r²SCAN+rVV10 gives a free-standing ZrO2 slab (parent phase: monoclinic P21/c, orientation: (-111), cation layers: 5) (adsorbate-free) (remark: not checked against measurements) a mean bond length in cation layer 1 (counted from the surface, mean of both faces) of 2.122 Å, a mean bond length in cation layer 2 (counted from the surface, mean of both faces) of 2.143 Å and a mean bond length in cation layer 3 (counted from the surface, mean of both faces) of 2.142 Å.

r²SCAN+rVV10 predicts that a free-standing HfO2 slab (parent phase: monoclinic P21/c, orientation: (001), cation layers: 6) (pristine surfaces, ε_biaxial = -3%) (remark: not checked against measurements) has a mean bond length in cation layer 1 (counted from the surface, mean of both faces) of 2.033 Å, a mean bond length in cation layer 2 (counted from the surface, mean of both faces) of 2.087 Å and a mean bond length in cation layer 3 (counted from the surface, mean of both faces) of 2.095 Å.

r²SCAN+rVV10 gives a vacuum-separated Hf0.5Zr0.5O2 (101) slab containing 12 cation planes and constructed from the non-centrosymmetric orthorhombic structure (space group Pca2_1) (polar c axis, layer-by-layer Hf/Zr ordering, coverage of 3 H2O on each face with 1 H⁺ relocated from the positive to the negative face, both per 37 Å²) (remark: not checked against measurements) a mean bond length in cation layer 1 (counted from the polarization's positive face) of 2.104 Å, a mean bond length in cation layer 2 (counted from the polarization's positive face) of 2.167 Å, a mean bond length in cation layer 3 (counted from the polarization's positive face) of 2.139 Å, a mean bond length in cation layer 4 (counted from the polarization's positive face) of 2.141 Å, a mean bond length in cation layer 5 (counted from the polarization's positive face) of 2.140 Å and a mean bond length in cation layer 6 (counted from the polarization's positive face) of 2.140 Å.